First-principles data

Within PBEsol ΔSCF on r2SCAN+rVV10 geometries, a C atom (in C5MoO5; bonded to O and Mo, and to Mo of the surface) of reacted Mo(CO)6 (split into C5MoO5 (on Mo and O) and CO (on Mo)) on half-monolayer (2×1) phase of O in triply coordinated sites on Mo(110) (coverage 0.89 per nm²) (remark: not checked against measurements; other products may be lower) is found to have a C 1s core-level shift (work function of the adsorbate-free surface added) with respect to C bound to O and Mo in gaseous molybdenum hexacarbonyl of -2.50 eV.
An O atom (bonded to 1 Ga and 2 Zn; to 1 Ga and 3 Zn without the defect; 2.83 Å from the defect) at an O vacancy holding two H (charge 0; as two H on metals; the missing O was bonded to 1 In, 1 Ga and 2 Zn; nearest metals Zn at 2.0 Å, Zn at 2.0 Å, Ga at 2.5 Å, In at 2.8 Å and Zn at 3.1 Å) in amorphous In-Ga-Zn oxide (In:Ga:Zn = 2:1:2) was studied in r²SCAN (remark: such values missed their lab check; a learned potential made the glass; includes a lasting rearrangement of the glass; the sign means little, as η is near 1), where its ¹⁷O C_Q equals -4.86 MHz and its asymmetry parameter of the nuclear quadrupole interaction equals 0.96.
an extra Cu atom in amorphous sp²-bonded BN (charge +1, Fermi level at mid-gap, mean over cells' lowest sites) was studied in PBEsol on r2SCAN geometries (remark: not checked against measurements; the glass is a bond-switching model; the guest binds to a flaw of the glass in some cells; the glass settled further in some cells), where its formation energy in the Cu-rich limit (bulk Cu reference) equals 0.63 eV and its solution energy (atomic Cu reference) equals -3.44 eV.
InP (F-43m) with S on 1.56% of the P sites (3.1×10²⁰ cm⁻³) (periodic array of neutral dopants, at the undoped r2SCAN+rVV10 lattice, no spin-orbit coupling) was studied in LAK on r2SCAN geometries (remark: not checked against measurements), where its electron–dopant coupling strength (RMS matrix element × cell volume, Δk = 0.93 Å⁻¹, 0.88 eV from the CB edge) equals 150 eV Å³.
Within LAK on r2SCAN geometries, a Ga atom (bonded to 4 O at 1.83 to 1.94 Å) in In-Ga-O in the amorphous phase (In:Ga at. ratio 1:1) (defect-free, quenched sample 1) (remark: such values missed their lab check; a learned potential made the glass) is found to have a NQCC C_Q for Ga-71 of 12.9 MHz.
Within ωB97M-V//r2SCAN+rVV10, the reaction Al(NMe2)* + F* + HNMe2(g) → Al(NMe2)2* + HF(g) at a top Al atom (originally bonded to 5 F) on a-AlF3 (1.39 nm² cell) (remark: not checked against measurements; one site of one small amorphous model) is found to have a ΔE_uptake of the ligand of 0.62 eV.
An O atom (bonded to 1 In, 2 Ga and 1 Zn; 2.98 Å from the defect) at an O vacancy (charge 0; the missing O was bonded to 1 In, 1 Ga and 1 Zn; nearest metals Zn at 1.7 Å, Ga at 1.7 Å, In at 2.5 Å, Ga at 2.6 Å and In at 2.9 Å) in a-InGaZnO4 was studied in r²SCAN (remark: not checked against measurements; a learned potential made the glass; includes a lasting rearrangement of the glass; with the core hole its sign may differ), where its initial-state contribution to the O 1s binding energy shift from the average over O atoms in the defect-free film equals 0.25 eV and its change in the atom's initial-state O 1s binding energy on introducing the defect equals 0.29 eV.
germanium interstitial in amorphous SiO2 (charge 0, mean over cells) was studied in r²SCAN (remark: not checked against measurements; a learned potential made the glass; an electronic state is unsure), where its E_m (10 Å, from lowest-energy site) equals 1.96 eV.
An ordered monolayer of the amine C6H7N (R-NH2 → RNH2*, R = phenyl) on clean cobalt (0001) surface (3.81 molecules per nm², 2 per cell) was studied in optB88-vdW on rev-vdW-DF2 geometries (remark: not checked against measurements; noisy by about 0.05 eV), where its Φ_bare equals 5.24 eV.
Within scalar-relativistic ωB97M-V, an isolated Ca⁰–Sc⁰ atom pair (lowest electronic state found, relative to the separate atoms) (remark: not checked against measurements) is found to have a pair potential V(r) at r = 0.2 Å of 8123.5 eV, a pair potential V(r) at r = 0.25 Å of 5186.6 eV, a pair potential V(r) at r = 0.3 Å of 3414.8 eV, a pair potential V(r) at r = 0.35 Å of 2340.5 eV, a pair potential V(r) at r = 0.4 Å of 1654.1 eV and a pair potential V(r) at r = 0.45 Å of 1200.8 eV.
Within ωB97M-V//r2SCAN+rVV10, the reaction Hf(NMe2)4 → HfC8H24N4(H)* (in which the surface's O-H bond parts, with what it took from the surface in brackets; Hf(NMe2)4 = tetrakis(dimethylamido)hafnium) at a full inhibitor layer of iodoethane (bound by EtI → C2H5* + I*; 1.7 per nm²) on a-HfO2 with an OH site density of 6.7 sites/nm² (1.19 nm² cell) (remark: not checked against measurements; one patch of a glass that a learned potential made; other bonds change too) is found to have a reaction energy with the products still adsorbed, referenced to the separated reactants of -2.32 eV.
The recoil ejection of SiF3 from the surface of Si(111), with one H on each top Si atom, then modified (added HF: 2.6 per nm²) (kick along the outward normal to the group SiF3 as a whole, which has 1 Si-Si bond to the surface and whose Si lies 0.65 Å below the highest atom, 1.15 nm² cell at 0 K, one trajectory after a recoil of 5.535 eV) was studied in r2SCAN molecular dynamics, where its kinetic energy of the SiF3 centre-of-mass motion normal to the surface after 14.8 fs equals 4.79 eV, its kinetic energy of the SiF3 centre-of-mass motion normal to the surface after 31.3 fs equals 3.65 eV, its kinetic energy of the SiF3 centre-of-mass motion normal to the surface after 50.8 fs equals 2.55 eV, its kinetic energy of the SiF3 centre-of-mass motion normal to the surface after 73.3 fs equals 1.63 eV and its kinetic energy of the SiF3 centre-of-mass motion normal to the surface after 103.3 fs equals 0.93 eV.
Within RPBE ΔSCF on r2SCAN+rVV10 geometries, a C atom (in C6H19N2Si, which has no bond to the surface; bonded to 3 H and N; C-N 1.46 Å) of reacted SiMe2(NMe2)2 (turned into C6H19N2Si (with H from the slab, with no bond to the surface)) on H_fcc/Ru(0001) at θ_H = 1 (coverage 0.99 per nm²) (remark: its lab check passed, but had no case like this; other products may be lower; the hole is probably overscreened in this small cell; a charge-transfer final state, so the main line may lie higher) is found to have a BE(C 1s) relative to the Fermi edge with single-line experimental calibration of 286.55 eV.
Within r2SCAN+rVV10, CoCp2 adsorbed on a free sheet of graphene (coverage 0.77 per nm², intact) is found to have a Bader charge on the adsorbate (net, positive for electron loss) of 0.25 e, an adsorption-induced work function change of -1.45 eV and an adsorbate magnetic moment, Hirshfeld spin analysis, magnitude of 0.71 Bohr magnetons.
Within LAK on r2SCAN geometries, an O atom (bonded to 2 Ga and 2 Zn at 1.85 to 2.12 Å) in Ga-Zn-O in the amorphous phase (Ga:Zn at. ratio 1:1) (defect-free, quenched sample 2) (remark: such values missed their lab check; a learned potential made the glass) is found to have a ¹⁷O C_Q of 2.10 MHz.
gaseous BMe(NMe2) (name: (dimethylamido)(methyl)boron) was studied in ωB97X-D3(BJ), where its net Hirshfeld charge on the B atom equals 0.06 e, its Hirshfeld charge of the methyl ligand equals -0.07 e, its net charge on the dimethylamino ligand from Hirshfeld population analysis equals 0.01 e, its Hirshfeld spin on B equals 0.76, its spin population on the CH₃ ligand from Hirshfeld analysis equals 0.12 and its Hirshfeld spin pop. on NMe2 equals 0.13.
Ni_5 cluster on the clean AlN(10-10) surface (lowest flat-lying form) was studied in r2SCAN+rVV10, where its closest Ni···Ni contact within the cluster equals 2.24 Å, its shortest distance to a surface N atom equals 1.87 Å, its net atomic charge summed over the cluster, Bader method equals -0.69 e, its m_s of the cluster (Hirshfeld, net) equals 4.2 Bohr magnetons and its cluster–substrate binding energy excluding the relaxation of the detached cluster (positive = bound) equals 10.96 eV.
Within ωB97M-V//ωB97X-D3(BJ), gaseous TaH3⁻ (quartet, anion of: tantalum trihydride) (remark: the doublet is spin-contaminated, so the true gap may differ much) is found to have an electronic energy of the doublet relative to the quartet of 0.42 eV.
the aqueous conversion of [Ru(SO4)(OH)(H2O)4] (octahedral, doublet, ligand bound by 1 sulfuryl O) to [Ru(SO4)(OH)(H2O)3] (octahedral, doublet, ligand bound by 2 sulfuryl O) (balanced by liquid water; ligand, in any protonation state: sulfate) was studied in LC-ωPBE-D3(BJ)/SMD//B3LYP-D4 with no outer waters (remark: not checked against measurements), where its ΔG⦵ at 25 °C equals 11.4 kJ mol⁻¹.
Ce-doped polar orthorhombic Hf0.5Zr0.5O2 (Pca2₁) with Ce on 6.25% of cation sites ((111) film at +3% biaxial strain, one quasi-random Hf15Zr15Ce2O64 cell, single domain, axis 1 the long one and 3 along the polarization as counted from fluorite) was studied in r2SCAN+rVV10 (remark: not checked against measurements), where its elastic stiffness constant C11 equals 231 GPa, its elastic stiffness constant C22 equals 354 GPa, its elastic stiffness constant C33 equals 355 GPa, its elastic stiffness constant C23 equals 101 GPa, its elastic stiffness constant C13 equals 52 GPa and its elastic stiffness constant C12 equals 72 GPa.
Within LAK on r2SCAN geometries, an O atom (bonded to 3 In and 1 Zn; 2.73 Å from the defect) at interstitial H (charge +1; as a hydroxyl; nearest metals In at 2.6 Å, In at 2.7 Å, In at 2.9 Å, In at 3.0 Å and In at 3.2 Å) in amorphous In-Zn oxide (In:Zn = 5:1) (remark: such values missed their lab check; a learned potential made the glass) is found to have a ¹⁷O C_Q of -2.55 MHz.
Within transition-state theory on r2SCAN+rVV10, (ethylcyclopentadienyl)(pyrrolyl)ruthenium adsorbed on a full inhibitor layer of acetic acid (bound by AcOH + NH2* → C2H3O2* + NH3; 4.3 per nm²) on amorphous Si3N4 with 4.3×10¹⁴ cm⁻² NH2 and 4.3×10¹⁴ cm⁻² NH (1.16 nm² cell) (remark: not checked against measurements; one patch of a glass that a learned potential made; the slab has a lower form; with estimated vibrations) is found to have an Arrhenius E_a for molecular desorption at 250 °C of 0.74 eV, a log10 of the attempt frequency for molecular desorption in s⁻¹ at 250 °C of 18.0, a decadic logarithm of the molecular desorption rate constant in s⁻¹ at 150 °C of 9.1, a decadic logarithm of the molecular desorption rate constant in s⁻¹ at 250 °C of 10.8 and a decadic logarithm of the molecular desorption rate constant in s⁻¹ at 350 °C of 11.9.
Tetrakis(dimethylamido)hafnium adsorbed on a full inhibitor layer of ethanol (bound by EtOH → C2H5O* + ½ H2; 6.7 per nm²), less one molecule per cell, on clean (100) surface of TiN (1.78 nm² cell) was studied in r2SCAN+rVV10, where its minimum Hf(molecule)–H(inhibitor) distance equals 3.12 Å, its height of the precursor Hf atom above the topmost heavy atom of the undisturbed layer equals 3.0 Å and its net Bader charge of the adsorbed molecule equals 0.02 e.
Within r2SCAN+rVV10 on rescaled rev-vdW-DF2 geometries, one C atom filling a single Si vacancy in the uppermost plane of the Co/Si-terminated CoSi (100) facet (remark: the same calculation in rev-vdW-DF2 missed its lab check on pure metals; the slab may have a lower magnetic state; the clean slab may be magnetic) is found to have a ΔE_f(C_Si) vs. CH4(g) − 2 H2(g) and solid Si of 3.87 eV.